compound & case & functional & remark & result \\
\hline
substitutional Mg at the W site 1.2 Å below the Si-terminated (112) surface of tetragonal WSi$_2$ & Mg moves off-site on relaxation & BEEF-vdW on rescaled rev-vdW-DF2 geometries & the same calculation in rev-vdW-DF2 missed its lab check on pure metals & substitutional formation energy E$_{form}$ (Mg supplied by solid magnesium, W removed to solid tungsten) 1.86 eV; segregation energy E$_{seg}$ with respect to the same type of site at a depth of 5.1 Å (negative if this site is favoured) -0.49 eV \\
CoSi$_2$(110) slab with one Ge atom substituted at the Si site 1.9 Å below its Co/Si-terminated surface & - & BEEF-vdW on rescaled rev-vdW-DF2 geometries & the same calculation in rev-vdW-DF2 missed its lab check on pure metals & substitutional formation energy E$_{form}$ (Ge supplied by solid germanium, Si removed to solid silicon) 0.73 eV; segregation energy E$_{seg}$ with respect to the same type of site at a depth of 3.8 Å (negative if this site is favoured) -0.01 eV \\
Si in place of one Rh atom 4.5 Å below the stepped Rh(211) surface & - & rev-vdW-DF2 & this method missed its lab check on pure metals & substitutional formation energy E$_{form}$ (Si supplied by solid silicon, Rh removed to solid rhodium) -1.11 eV \\
substitutional Cu at the Mo site 5.0 Å below the Si-terminated (112) surface of tetragonal MoSi$_2$ & - & r2SCAN+rVV10 on rescaled rev-vdW-DF2 geometries & the same calculation in rev-vdW-DF2 missed its lab check on pure metals & substitutional formation energy E$_{form}$ (Cu supplied by solid copper, Mo removed to solid molybdenum) 3.21 eV \\
In in place of one Al atom 2.8 Å below the Al-terminated RuAl(100) surface & - & RPBE on rescaled rev-vdW-DF2 geometries & the same calculation in rev-vdW-DF2 missed its lab check on pure metals & substitution energy E$_{sub}$ with InH$_3$ gas minus 3/2 H$_2$ as the In reservoir and solid Al as the Al reservoir 0.34 eV; segregation energy E$_{seg}$ with respect to the same type of site at a depth of 5.8 Å (negative if this site is favoured) -0.10 eV \\
one Mg atom replacing one Si atom 3.1 Å under the Si-terminated (011) face of PtSi & indices refer to a cell with b < a < c & rev-vdW-DF2 & this method missed its lab check on pure metals & substitutional formation energy E$_{form}$ (Mg supplied by solid magnesium, Si removed to solid silicon) -0.54 eV; segregation energy E$_{seg}$ with respect to the same type of site at a depth of 5.1 Å (negative if this site is favoured) -0.08 eV \\
substitutional B at the Co site 0.1 Å below the Co/Si-terminated CoSi(100) surface & - & rev-vdW-DF2 & this method missed its lab check on pure metals; the clean slab may be magnetic & substitution energy ΔE$_{sub}$ (B source: BH$_3$ gas minus 3/2 H$_2$, Co sink: bulk ferromagnetic Co) 0.25 eV \\
Ti(0001) with one top-layer Ti atom replaced by Ru & - & r2SCAN+rVV10 on rescaled rev-vdW-DF2 geometries & the same calculation in rev-vdW-DF2 missed its lab check on pure metals; magnetic, but relaxed without spin & substitutional formation energy E$_{form}$ (Ru supplied by solid ruthenium, Ti removed to solid titanium) -1.06 eV; segregation energy E$_{seg}$ with respect to the same type of site at a depth of 4.5 Å (negative if this site is favoured) -0.56 eV \\
one Ti atom replacing one Si atom 4.1 Å under the Si-terminated (10$\bar{1}$2) face of NbSi$_2$ & - & RPBE on rescaled rev-vdW-DF2 geometries & the same calculation in rev-vdW-DF2 missed its lab check on pure metals & substitutional formation energy E$_{form}$ (Ti supplied by solid titanium, Si removed to solid silicon) 0.99 eV \\
substitutional Ni at the Al site 2.2 Å below the Al/Rh-terminated RhAl(110) surface & - & rev-vdW-DF2 & this method missed its lab check on pure metals & substitutional incorporation energy of Ni from its ferromagnetic elemental solid, with the displaced Al placed in solid Al 2.28 eV; segregation energy E$_{seg}$ with respect to the same type of site at a depth of 4.3 Å (negative if this site is favoured) 0.09 eV \\
Ru substituting for one Ir atom at a depth of 2.2 Å in Ir(111) & - & rev-vdW-DF2 & this method missed its lab check on pure metals & substitutional formation energy E$_{form}$ (Ru supplied by solid ruthenium, Ir removed to solid iridium) -0.29 eV; segregation energy E$_{seg}$ with respect to the same type of site at a depth of 4.4 Å (negative if this site is favoured) -0.12 eV \\
Pd(111) with one top-layer Pd atom replaced by Ta & - & BEEF-vdW on rescaled rev-vdW-DF2 geometries & the same calculation in rev-vdW-DF2 missed its lab check on pure metals & substitutional formation energy E$_{form}$ (Ta supplied by solid tantalum, Pd removed to solid palladium) -2.03 eV; segregation energy E$_{seg}$ with respect to the same type of site at a depth of 4.5 Å (negative if this site is favoured) 0.90 eV \\
Ru on Ta's site in amorphous Ta50Si20N30 & mean over sites & PBEsol on r2SCAN geometries & not checked against measurements; a learned potential made the glass & energy of substitution with Ru and Ta chemical potentials taken from the bulk elements 0.95 eV \\
Sn in place of one Ni atom 0.3 Å below the Ni/Si-terminated NiSi(111) surface & axes b < a < c, Sn relaxes off the site & RPBE on rescaled rev-vdW-DF2 geometries & the same calculation in rev-vdW-DF2 missed its lab check on pure metals; metastable, as the impurity lies lower away from the site & substitution energy (Sn taken from solid α-Sn, Ni returned to ferromagnetic solid Ni) 0.76 eV \\
N in place of one Mo atom 5.2 Å below the Mo(111) surface & N relaxes off the site & r2SCAN+rVV10 on rescaled rev-vdW-DF2 geometries & the same calculation in rev-vdW-DF2 missed its lab check on pure metals & substitution energy E$_{sub}$ with NH$_3$ gas minus 3/2 H$_2$ as the N reservoir and solid Mo as the Mo reservoir 2.75 eV \\
Ir in place of one Ti atom 1.0 Å below the Si-terminated C54-TiSi2(111) surface & axes a < b < c & RPBE on rescaled rev-vdW-DF2 geometries & the same calculation in rev-vdW-DF2 missed its lab check on pure metals; the clean surface is partly reconstructed & substitutional formation energy E$_{form}$ (Ir supplied by solid iridium, Ti removed to solid titanium) -0.19 eV; segregation energy E$_{seg}$ with respect to the same type of site at a depth of 4.7 Å (negative if this site is favoured) -1.09 eV \\
Si substituting for one Ru atom at a depth of 4.2 Å in Ru(0001) & - & RPBE on rescaled rev-vdW-DF2 geometries & the same calculation in rev-vdW-DF2 missed its lab check on pure metals & substitutional formation energy E$_{form}$ (Si supplied by solid silicon, Ru removed to solid ruthenium) -0.34 eV \\
substitutional S at the Al site 2.1 Å below the Al/Co-terminated CoAl(110) surface & - & r2SCAN+rVV10 on rescaled rev-vdW-DF2 geometries & the same calculation in rev-vdW-DF2 missed its lab check on pure metals; the slab may have a lower magnetic state & substitution energy ΔE$_{sub}$ (S reservoir: H$_2$S gas minus H$_2$, Al reservoir: solid Al) 1.86 eV; segregation energy E$_{seg}$ with respect to the same type of site at a depth of 4.1 Å (negative if this site is favoured) -0.96 eV \\
Ti in place of one Ru atom 0.2 Å below the Ru/Si-terminated CsCl-type RuSi(110) surface & - & rev-vdW-DF2 & this method missed its lab check on pure metals & substitutional formation energy E$_{form}$ (Ti supplied by solid titanium, Ru removed to solid ruthenium) -0.16 eV; segregation energy E$_{seg}$ with respect to the same type of site at a depth of 4.2 Å (negative if this site is favoured) -1.06 eV \\
substitutional P at a top-layer Al site of the Al/Sc-terminated Al$_3$Sc(111) surface & - & BEEF-vdW on rescaled rev-vdW-DF2 geometries & the same calculation in rev-vdW-DF2 missed its lab check on pure metals & substitution energy E$_{sub}$ with PH$_3$ gas minus 3/2 H$_2$ as the P reservoir and solid Al as the Al reservoir -0.87 eV; segregation energy E$_{seg}$ with respect to the same type of site at a depth of 4.9 Å (negative if this site is favoured) -0.77 eV \\
substitutional Ag at the Ta site 0.8 Å below the Si-terminated TaSi$_2$(10$\bar{1}$2) surface & - & rev-vdW-DF2 & this method missed its lab check on pure metals & substitutional formation energy E$_{form}$ (Ag supplied by solid silver, Ta removed to solid tantalum) 1.82 eV; segregation energy E$_{seg}$ with respect to the same type of site at a depth of 4.2 Å (negative if this site is favoured) -1.83 eV \\
Mg on Ti's site in amorphous TiN & mean over sites & RPBE on r2SCAN geometries & not checked against measurements; a learned potential made the glass & energy of substitution with Mg and Ti chemical potentials taken from the bulk elements 1.28 eV \\
Pt substituting for one Si atom in the outermost atomic layer of Si-terminated Mo$_3$Si(110) & - & r2SCAN+rVV10 on rescaled rev-vdW-DF2 geometries & the same calculation in rev-vdW-DF2 missed its lab check on pure metals & substitutional formation energy E$_{form}$ (Pt supplied by solid platinum, Si removed to solid silicon) 1.36 eV; segregation energy E$_{seg}$ with respect to the same type of site at a depth of 3.2 Å (negative if this site is favoured) 0.51 eV \\
Sn_Cu defect 3.5 Å beneath the Al-terminated (001) surface of θ-CuAl$_2$ & - & BEEF-vdW on rescaled rev-vdW-DF2 geometries & the same calculation in rev-vdW-DF2 missed its lab check on pure metals & substitution energy E$_{sub}$ (Sn from solid α-Sn, Cu to solid Cu) 2.08 eV \\
I in place of one Ti atom 3.8 Å below the Si/Ti-terminated Ti5Si3(0001) surface & - & RPBE on rescaled rev-vdW-DF2 geometries & the same calculation in rev-vdW-DF2 missed its lab check on pure metals & substitutional formation energy E$_f$ (μ_I from gaseous HI minus 1/2 H$_2$, μ_Ti from bulk solid Ti) 5.93 eV \\
one Ga atom replacing one Al atom 1.1 Å under the Al-terminated (110) face of Al$_3$Ti & - & BEEF-vdW on rescaled rev-vdW-DF2 geometries & the same calculation in rev-vdW-DF2 missed its lab check on pure metals & substitution energy E$_{sub}$ with GaH$_3$ gas minus 3/2 H$_2$ as the Ga reservoir and solid Al as the Al reservoir -1.39 eV; segregation energy E$_{seg}$ with respect to the same type of site at a depth of 4.0 Å (negative if this site is favoured) -0.04 eV \\
Rh_Ir substitutional defect in amorphous Ir$_{45}$Ta$_{55}$ & averaged over sites & PBEsol on r2SCAN geometries & not checked against measurements; a learned potential made the glass; only 2 sites gave a value & energy of substitution with Rh and Ir chemical potentials taken from the bulk elements 0.09 eV \\
Ag_Ti substitutional defect in amorphous Ti$_{47}$N$_{33}$O$_{20}$ & averaged over sites & DFT-r2SCAN & not checked against measurements; a learned potential made the glass & energy of substitution with Ag and Ti chemical potentials taken from the bulk elements 4.67 eV \\
Mg in place of one Cu atom 3.7 Å below the Cu(110) surface & - & RPBE on rescaled rev-vdW-DF2 geometries & the same calculation in rev-vdW-DF2 missed its lab check on pure metals & substitutional formation energy E$_{form}$ (Mg supplied by solid magnesium, Cu removed to solid copper) -0.09 eV \\
Sb in place of one Al atom 4.7 Å below the Al(111) surface & - & RPBE on rescaled rev-vdW-DF2 geometries & the same calculation in rev-vdW-DF2 missed its lab check on pure metals & substitution energy E$_{sub}$ with SbH$_3$ gas minus 3/2 H$_2$ as the Sb reservoir and solid Al as the Al reservoir 0.08 eV \\
Si substituting for one Nb atom at a depth of 4.6 Å in Nb(110) & - & rev-vdW-DF2 & this method missed its lab check on pure metals & substitutional formation energy E$_{form}$ (Si supplied by solid silicon, Nb removed to solid niobium) -1.10 eV \\
one Ga atom replacing one Al atom 5.3 Å under the Al-terminated (110) face of Al$_3$Ta & - & RPBE on rescaled rev-vdW-DF2 geometries & the same calculation in rev-vdW-DF2 missed its lab check on pure metals & substitution energy E$_{sub}$ with GaH$_3$ gas minus 3/2 H$_2$ as the Ga reservoir and solid Al as the Al reservoir -0.92 eV \\